## amorphous InGaO_x (In/Ga = 3/1), O atom (bonded to 2 In and 1 Ga; 2.36 Å from the defect) at an O vacancy (charge +2; the missing O was bonded to 3 In and 1 Ga; nearest metals In at 2.1 Å, Ga at 2.4 Å, In at 2.5 Å, In at 2.7 Å and Ga at 3.3 Å)
HSE06 on r2SCAN geometries results
remark: such values missed their lab check; a learned potential made the glass
¹⁷O quadrupolar coupling constant C_Q: 5.39 MHz

## amorphous InGaO_x (In/Ga = 1/1), O atom (bonded to 2 In and 1 Ga at 1.84 to 2.12 Å), pristine, quenched model 8
r2SCAN with semicore states results
remark: such values missed their lab check; a learned potential made the glass
¹⁷O quadrupolar coupling constant C_Q: 3.75 MHz

## a-In–Ga–Zn–O with cation ratio In:Ga:Zn = 1:4:1, O atom (bonded to 1 In and 2 Ga; 3.26 Å from the defect) at an O vacancy holding one H (charge -1; as H on metal; the missing O was bonded to 3 Ga; nearest metals Ga at 1.5 Å, Ga at 2.1 Å, Ga at 2.4 Å, Ga at 3.7 Å and Ga at 3.8 Å)
r2SCAN results
remark: such values missed their lab check; a learned potential made the glass; metals trap two of the electrons, and in HSE06 such forms are almost never as stable as charge +1
¹⁷O quadrupolar coupling constant C_Q: 4.04 MHz
EFG asymmetry parameter η: 0.53

## a-In–Ga–Zn–O with cation ratio In:Ga:Zn = 3:2:1, O atom (bonded to 3 In and 1 Ga at 1.95 to 2.36 Å), pristine, quenched model 8
r2SCAN with semicore states results
remark: such values missed their lab check; a learned potential made the glass
¹⁷O quadrupolar coupling constant C_Q: 1.65 MHz

## a-In–Ga–Zn–O with cation ratio In:Ga:Zn = 2:3:1, O atom (bonded to 2 In and 1 Ga; 3.50 Å from the defect) at an O vacancy (charge 0; the missing O was bonded to 2 In and 2 Ga; nearest metals In at 1.9 Å, Ga at 1.9 Å, Ga at 2.4 Å, In at 2.4 Å and In at 3.6 Å)
r2SCAN results
remark: such values missed their lab check; a learned potential made the glass
¹⁷O quadrupolar coupling constant C_Q: 4.69 MHz
EFG asymmetry parameter η: 0.79

## amorphous InGaO_x (In/Ga = 2/1), O atom (bonded to 4 In; to 4 In and 1 Ga without the defect; 2.66 Å from the defect) at an O vacancy (charge +2; the missing O was bonded to 4 In; nearest metals In at 1.8 Å, In at 2.3 Å, In at 2.5 Å, In at 2.8 Å and Ga at 3.5 Å)
LAK on r2SCAN geometries results
remark: such values missed their lab check; a learned potential made the glass; includes a lasting rearrangement of the glass; the sign means little, as η is near 1
¹⁷O quadrupolar coupling constant C_Q: 2.82 MHz

## amorphous InZnO_x (In/Zn = 2/1), O atom (bonded to 3 In; to 3 In and 1 Zn without the defect; 2.40 Å from the defect) at an O vacancy (charge +2; the missing O was bonded to 4 In; nearest metals In at 2.3 Å, In at 2.4 Å, In at 2.5 Å, In at 2.8 Å and Zn at 3.4 Å)
r2SCAN results
remark: such values missed their lab check; a learned potential made the glass
¹⁷O quadrupolar coupling constant C_Q: 4.79 MHz
EFG asymmetry parameter η: 0.88

## amorphous In-Ga oxide (In:Ga = 1:5), O atom (bonded to 1 In and 2 Ga; 3.13 Å from the defect) at interstitial H (charge +1; as a hydroxyl; nearest metals Ga at 2.5 Å, In at 2.6 Å, Ga at 2.6 Å, In at 2.6 Å and Ga at 2.7 Å)
r2SCAN results
remark: such values missed their lab check; a learned potential made the glass
¹⁷O quadrupolar coupling constant C_Q: 4.63 MHz
EFG asymmetry parameter η: 0.59

## amorphous InGaO_x (In/Ga = 1/2), O atom (bonded to 1 In and 2 Ga; 2.98 Å from the defect) at an O vacancy holding two H (charge 0; as two H on metals; the missing O was bonded to 2 In and 1 Ga; nearest metals Ga at 1.9 Å, Ga at 2.7 Å, In at 2.9 Å, Ga at 3.2 Å and In at 3.3 Å)
r2SCAN results
remark: such values missed their lab check; a learned potential made the glass
¹⁷O quadrupolar coupling constant C_Q: 4.09 MHz
EFG asymmetry parameter η: 0.41

## am-Ga₂O₃, O atom (bonded to 3 Ga; to 4 Ga without the defect; 2.82 Å from the defect) at interstitial H (charge +1; as a hydroxyl; nearest metals Ga at 2.3 Å, Ga at 2.4 Å, Ga at 2.7 Å, Ga at 2.7 Å and Ga at 3.0 Å)
HSE06 on r2SCAN geometries results
remark: such values missed their lab check; a learned potential made the glass
¹⁷O quadrupolar coupling constant C_Q: 5.00 MHz

## amorphous GaZnO_x (Ga/Zn = 1/1), O atom (bonded to 1 Ga and 2 Zn; 3.72 Å from the defect) at an O vacancy holding one H (charge -1; as H on metal; the missing O was bonded to 1 Ga and 3 Zn; nearest metals Zn at 1.7 Å, Ga at 1.7 Å, Zn at 1.8 Å, Zn at 2.1 Å and Zn at 3.7 Å)
r2SCAN results
remark: such values missed their lab check; a learned potential made the glass; it may ionize in a larger cell; metals trap two of the electrons
¹⁷O quadrupolar coupling constant C_Q: 6.05 MHz
EFG asymmetry parameter η: 0.50

## amorphous GaZnO_x (Ga/Zn = 5/1), O atom (bonded to 3 Ga; 3.60 Å from the defect) at interstitial H (charge -1; as a hydroxyl; nearest metals Ga at 2.3 Å, Ga at 2.4 Å, Ga at 2.6 Å, Ga at 2.7 Å and Zn at 3.1 Å)
r2SCAN results
remark: such values missed their lab check; a learned potential made the glass; metals trap two of the electrons
¹⁷O quadrupolar coupling constant C_Q: 6.25 MHz
EFG asymmetry parameter η: 0.79

## a-In–Ga–Zn–O with cation ratio In:Ga:Zn = 5:1:3, O atom (bonded to 3 In and 1 Zn; 3.71 Å from the defect) at interstitial H (charge -1; as H on metal; nearest metals Zn at 1.7 Å, In at 1.9 Å, In at 2.7 Å, In at 3.3 Å and Ga at 3.3 Å)
HSE06 on r2SCAN geometries results
remark: such values missed their lab check; a learned potential made the glass; usually not the lowest form at this charge
¹⁷O quadrupolar coupling constant C_Q: 1.98 MHz

## amorphous In-Zn oxide (In:Zn = 1:5), O atom (of a hydroxyl; neighbours Zn at 1.96 Å (which has 4 O), Zn at 2.00 Å (4 O), Zn at 2.21 Å (5 O); H at 0.976 Å; 0.98 Å from the defect) at interstitial H (charge -1; as a hydroxyl; nearest metals Zn at 2.3 Å, Zn at 2.5 Å, Zn at 2.5 Å, Zn at 2.5 Å and In at 2.8 Å)
r2SCAN results
remark: such values missed their lab check; a learned potential made the glass; it may ionize in a larger cell; metals trap two of the electrons, and in HSE06 such forms are almost never as stable as charge +1; includes a lasting rearrangement of the glass
¹⁷O quadrupolar coupling constant C_Q: -5.57 MHz
EFG asymmetry parameter η: 0.68

## amorphous GaZnO_x (Ga/Zn = 1/2), O atom (bonded to 1 Ga and 3 Zn; 2.92 Å from the defect) at an O vacancy (charge 0; the missing O was bonded to 4 Zn; nearest metals Zn at 1.7 Å, Zn at 1.8 Å, Zn at 2.0 Å, Zn at 3.1 Å and Zn at 3.3 Å)
r2SCAN results
remark: such values missed their lab check; a learned potential made the glass
¹⁷O quadrupolar coupling constant C_Q: 3.58 MHz
EFG asymmetry parameter η: 0.84

## amorphous In-Ga-Zn oxide (In:Ga:Zn = 3:1:1), O atom (bonded to 3 In and 1 Ga; 3.47 Å from the defect) at an O vacancy with one H 2.2 Å away (charge -1; as H on metal; the missing O was bonded to 4 In; the metals nearest to the vacant site are In at 1.8 Å, In at 2.0 Å, In at 2.4 Å, In at 2.6 Å and In at 3.7 Å)
HSE06 on r2SCAN geometries results
remark: such values missed their lab check; a learned potential made the glass; it may ionize in a larger cell; metals trap two of the electrons, and in HSE06 such forms are almost never as stable as charge +1
¹⁷O quadrupolar coupling constant C_Q: -2.16 MHz

## amorphous GaZnO_x (Ga/Zn = 2/1), O atom (bonded to 2 Ga and 2 Zn; 2.84 Å from the defect) at interstitial H (charge -1; as a hydroxyl; nearest metals Zn at 2.3 Å, Ga at 2.4 Å, Ga at 2.5 Å, Ga at 2.7 Å and Ga at 2.8 Å)
HSE06 on r2SCAN geometries results
remark: such values missed their lab check; a learned potential made the glass; metals trap two of the electrons; includes a lasting rearrangement of the glass
¹⁷O quadrupolar coupling constant C_Q: 2.53 MHz

## a-In–Ga–Zn–O with cation ratio In:Ga:Zn = 1:3:6, O atom (bonded to 2 In and 2 Zn; 2.71 Å from the defect) at interstitial H (charge -1; as H on metal; nearest metals Zn at 1.7 Å, Zn at 1.8 Å, Zn at 1.9 Å, Zn at 2.4 Å and Ga at 3.1 Å)
r2SCAN results
remark: such values missed their lab check; a learned potential made the glass; usually not the lowest form at this charge; includes a lasting rearrangement of the glass
¹⁷O quadrupolar coupling constant C_Q: -3.12 MHz
EFG asymmetry parameter η: 0.56

## amorphous InZnO_x (In/Zn = 5/1), O atom (bonded to 4 In; 3.42 Å from the defect) at an O vacancy with one H 3.7 Å away (charge -1; as H on metal; the missing O was bonded to 3 In; the metals nearest to the vacant site are In at 1.9 Å, In at 2.0 Å, In at 2.4 Å, In at 2.7 Å and Zn at 4.0 Å)
r2SCAN results
remark: such values missed their lab check; a learned potential made the glass; the structure isn't a minimum in HSE06; it may ionize in a larger cell; metals trap two of the electrons, and in HSE06 such forms are almost never as stable as charge +1
¹⁷O quadrupolar coupling constant C_Q: 1.23 MHz
EFG asymmetry parameter η: 0.89

## a-In–Ga–Zn–O with cation ratio In:Ga:Zn = 3:1:2, O atom (bonded to 1 Ga and 2 Zn; 2.85 Å from the defect) at an O vacancy (charge +2; the missing O was bonded to 2 In, 1 Ga and 1 Zn; nearest metals In at 2.0 Å, Ga at 2.1 Å, In at 2.6 Å, Zn at 2.8 Å and Zn at 3.2 Å)
HSE06 on r2SCAN geometries results
remark: such values missed their lab check; a learned potential made the glass; includes a lasting rearrangement of the glass
¹⁷O quadrupolar coupling constant C_Q: 4.39 MHz

## amorphous In-Ga-Zn oxide (In:Ga:Zn = 10:1:1), O atom (bonded to 2 In and 1 Ga at 2.02 to 2.18 Å), defect-free, quenched sample 6
r2SCAN with semicore states results
remark: such values missed their lab check; a learned potential made the glass
¹⁷O quadrupolar coupling constant C_Q: 4.69 MHz

## amorphous In-Ga-Zn oxide (In:Ga:Zn = 4:1:1), O atom (bonded to 3 In and 1 Zn at 1.99 to 2.34 Å), defect-free, quenched sample 6
r2SCAN with semicore states results
remark: such values missed their lab check; a learned potential made the glass
¹⁷O quadrupolar coupling constant C_Q: 2.51 MHz

## a-In–Ga–Zn–O with cation ratio In:Ga:Zn = 2:1:2, O atom (bonded to 1 In and 2 Ga at 1.89 to 2.17 Å), pristine, quenched model 6
r2SCAN with semicore states results
remark: such values missed their lab check; a learned potential made the glass
¹⁷O quadrupolar coupling constant C_Q: 3.73 MHz

## amorphous InZnO_x (In/Zn = 1/2), O atom (bonded to 2 In and 2 Zn; to 2 In and 1 Zn without the defect; 3.90 Å from the defect) at an O vacancy holding two H (charge 0; as two H on metals; the missing O was bonded to 2 In and 1 Zn; nearest metals Zn at 1.8 Å, In at 1.9 Å, In at 2.4 Å, In at 3.1 Å and Zn at 3.6 Å)
LAK on r2SCAN geometries results
remark: such values missed their lab check; a learned potential made the glass
¹⁷O quadrupolar coupling constant C_Q: 2.70 MHz

## a-In–Ga–Zn–O with cation ratio In:Ga:Zn = 2:1:3, O atom (bonded to 1 In and 3 Zn at 1.88 to 2.17 Å), pristine, quenched model 4
r2SCAN with semicore states results
remark: such values missed their lab check; a learned potential made the glass
¹⁷O quadrupolar coupling constant C_Q: -2.10 MHz

## amorphous In-Zn oxide (In:Zn = 1:3), O atom (bonded to 2 In and 1 Zn; 2.97 Å from the defect) at an O vacancy (charge +2; the missing O was bonded to 1 In and 3 Zn; nearest metals Zn at 2.2 Å, Zn at 2.4 Å, Zn at 2.4 Å, In at 2.6 Å and Zn at 3.1 Å)
r2SCAN results
remark: such values missed their lab check; a learned potential made the glass; the sign means little, as η is near 1
¹⁷O quadrupolar coupling constant C_Q: 5.84 MHz
EFG asymmetry parameter η: 0.97

## amorphous Ga-Zn oxide (Ga:Zn = 1:5), O atom (bonded to 4 Zn; 2.59 Å from the defect) at interstitial H (charge -1; as H on metal; nearest metals Zn at 1.8 Å, Zn at 1.8 Å, Zn at 2.6 Å, Zn at 2.8 Å and Zn at 2.8 Å)
r2SCAN results
remark: such values missed their lab check; a learned potential made the glass; usually not the lowest form at this charge
¹⁷O quadrupolar coupling constant C_Q: -1.86 MHz
EFG asymmetry parameter η: 0.46

## InGaZnO₄ (amorphous, quench rate = 3 K/ps), O atom (bonded to 2 In and 1 Zn; 3.84 Å from the defect) at an O vacancy holding one H (charge -1; as H on metal; the missing O was bonded to 3 Ga; nearest metals Ga at 1.7 Å, Ga at 2.0 Å, Ga at 2.2 Å, Ga at 3.0 Å and Zn at 3.3 Å)
r2SCAN results
remark: such values missed their lab check; a learned potential made the glass; metals trap two of the electrons, and in HSE06 such forms are almost never as stable as charge +1
¹⁷O quadrupolar coupling constant C_Q: 6.02 MHz
EFG asymmetry parameter η: 0.48